Calculated properties

compound  symmetry  system  method  remark  result
aqueous-phase scission of the silicon–nitrogen bond in Si(CH2SiH3)(OH)2-NHSiH3 (a molecular model for SiCN) by H3PO4  -  microsolvated by 3 extra waters, 1 mol/L etchant, associative route  ωB97M-V/SMD//B3LYP-D4  this method missed its lab check; ωB97M-V's Si-N barriers are far below those from measured etch rates  largest free energy barrier at 25 °C measured from the reactants or any preceding minimum 39.3 kJ mol⁻¹; log10(k_Eyring/s⁻¹) per bond at 25 °C with 1 mol/L etchant 5.9; log_10 of the per-bond second-order Eyring rate constant (M⁻¹ s⁻¹) at 25 °C in the dilute limit 5.9
amorphous SiOₓ with x = 1.75 (modelled as Si40O70)  -  one Ar atom  transition-state theory on rev-vdW-DF2 on r2SCAN+rVV10 geometries  not checked against measurements; the glass is a bond-switching model; may hold only below about 10^5 Pa; uncertain by an order of magnitude or more; a real film may be far more permeable  decadic logarithm of the gas permeability coefficient in mol/(m s Pa), low-concentration limit, 25 °C, median of 5 model cells -34.5
Si(100)-(2×1) with two H atoms per dimer, one at each end  -  C atom (in C3H9Si; bonded to 3 H and Si; one of 3 alike) of the adsorbed product of the step Si-H* + SiMe3(NMe2) → Si-SiMe3* + HNMe2, 0.85 nm⁻² coverage  HSE06 ΔSCF on r2SCAN+rVV10 geometries  not checked against measurements; the product may have lower forms  C 1s CLS (reference: C bonded to 3 H and 1 Si in gaseous TMSDMA) -1.04 eV
3L-MoS2 in the AbA-BcB-AbA configuration  -  stacking listed bottom to top, anions in uppercase  optB86b-vdW  not checked against measurements  lattice constant a (taken from the isolated layer and kept fixed) 3.161 Å; interlayer binding energy per van der Waals gap 25.18 meV Å⁻²; potential step (top vacuum minus bottom vacuum) 0.0 mV; OOP 2D polarization (positive when pointing up) 0.000 pC/m
pristine Co(0001)  -  reaction C2H3O2* → C2H3O* + O* at a full inhibitor layer of acetic acid (bound by AcOH → C2H3O2* + ½ H2; 6.8 per nm²), 1.47 nm² supercell  transition-state theory on rev-vdW-DF2//r2SCAN+rVV10  r2SCAN+rVV10 missed its lab check on layers' densities and losses; faster ways of decomposing weren't searched; other bonds change too; the product can fall back, so it assumes a further step that takes 1 s; the products may lie far above their lowest places  log10 of the net rate per site in s⁻¹ at 150 °C, ignoring competing reactions -11.7; log10 of the net rate per site in s⁻¹ at 250 °C, ignoring competing reactions -9.5; log10 of the net rate per site in s⁻¹ at 350 °C, ignoring competing reactions -7.9; log10 of the net rate per site in s⁻¹ at 450 °C, ignoring competing reactions -6.8
amorphous SiO2 with 4.1 OH per 100 Å² of surface  -  reaction O-H* + AlMe2(OiPr) → O-AlMe2* + iPrOH (AlMe2(OiPr) = isopropoxodimethylaluminium) at a full inhibitor layer of (dimethylamino)trimethylsilane (bound by SiMe3(NMe2) + H* → SiC3H9* + C2H7N; 2.8 per nm²), 1.45 nm² surface unit cell, gas-phase pressure of 10 Pa  transition-state theory on r2SCAN+rVV10  not checked against measurements; one patch of a glass that a learned potential made; the slab has a lower form; with estimated vibrations  Arrhenius parameter Ea for the rate constant from the adsorbed state at 250 °C 0.65 eV; log10(ν / s⁻¹) of the reaction out of the adsorbed state at 250 °C 9.0; lg(k/s⁻¹) for the reaction starting from the adsorbed state, 250 °C 2.8; decadic logarithm of the reverse reaction rate constant, k in s⁻¹, at 250 °C 5.1; decadic logarithm of the reaction probability per incident molecule at 250 °C -9.5
reactant complex of the gas-phase ligand exchange AlH(CH3)2 + SiH3N(CH3)2 → AlH(N(CH3)2)(CH3) + SiH3CH3  -  total electron spin 0  PW6B95-D3(BJ)//ωB97X-D3(BJ)  not checked against measurements  enthalpy relative to the separated reactants at 298 K -98.3 kJ mol⁻¹
a-In–Ga–Zn–O with cation ratio In:Ga:Zn = 2:1:3  -  O atom (bonded to 2 In and 1 Zn at 1.92 to 2.06 Å), defect-free, melt-quenched sample 1  r2SCAN with semicore states  such values missed their lab check; a learned potential made the glass  ¹⁷O quadrupolar coupling constant C_Q 5.13 MHz
a-HfO2 functionalized with OH at 6.7 groups/nm²  -  surface Hf atom (bonded to 6 O, and to I of the adsorbate; 3.2 Å below the adsorbate-free surface's top heavy atom) beside reacted HI (split into I (on Hf) and H (on O)), 0.84 nm⁻² coverage  PBEsol ΔSCF on r2SCAN+rVV10 geometries  its lab check passed, but had no case like this; one small patch, and a learned potential made the glass; its calibration, in a metal, may not carry over; other products may be lower; less sure for a transition metal in a compound  binding energy Eb of the hafnium 4f7/2 level with respect to the vacuum level of the surface without adsorbates (calibrated to one measured line) 20.41 eV
WSSe/WSe2 heterobilayer with AbA CbC stacking (top layer S-W-Se from the bottom up)  -  anion positions in capital letters, lowest plane first, strained to remove the lattice mismatch  HSE06 on r2SCAN+rVV10 geometries  not checked against measurements  calculated Eg 1.30 eV
amorphous Ga-Zn oxide (Ga:Zn = 2:1)  -  O atom (bonded to 2 Ga and 1 Zn; 2.96 Å from the defect) at an O vacancy (charge +2; the missing O was bonded to 3 Ga; nearest metals Ga at 2.2 Å, Ga at 2.2 Å, Ga at 2.8 Å, Ga at 3.3 Å and Zn at 3.4 Å)  r2SCAN  such values missed their lab check; a learned potential made the glass; includes a lasting rearrangement of the glass; the sign means little, as η is near 1  ¹⁷O quadrupolar coupling constant C_Q 4.33 MHz; electric field gradient asymmetry parameter 0.97
amorphous Ta2O5 with 4.7 OH per 100 Å² of surface  -  reaction Si(nPr)(OMe)3 → Si(nPr)(OMe)2* + OMe* (Si(nPr)(OMe)3 = trimethoxy(propyl)silane), 1.27 nm² supercell  ωB97M-V//r2SCAN+rVV10  not checked against measurements; one patch of a glass that a learned potential made; the slab has a lower form  reaction energy from the separated reactants to the adsorbed products, with the surface annealed -1.58 eV
gaseous BeBr2  -  name: beryllium dibromide  ωB97M-V//ωB97X-D3(BJ)  -  energy of the relaxed cation relative to the cation at the neutral geometry -0.02 eV
wurtzite AlN with 16.7% Y on the cation sublattice  -  film orientation (0001), biaxial strain +1%, one Al40Y8N48 SQS, switching path: uniform, via layered hexagonal  r2SCAN+rVV10  not checked against measurements  ferroelectric switching barrier 336.2 meV per formula unit; energy difference between the reversed and initial states at fixed dopant positions 4.1 meV per formula unit
AlN  P6_3mc, No. 186  O_N at the (0001) I2 stacking fault, defect charge of +1  r2SCAN  -  QTAIM charge of O in the site adjacent to the fault plane -1.79 e; nearest-neighbour distance of O at the site closest to the fault plane 1.956 Å; Q_Bader(O), far from the fault -1.80 e; shortest interatomic distance to O at a site far from the fault 1.957 Å
one Pb atom on free-standing graphene with a 21.8° tilt boundary of pentagons and heptagons  -  where it lands  r2SCAN+rVV10  -  net atomic charge of Pb from Bader analysis 0.48 e; shortest Pb-C distance 2.60 Å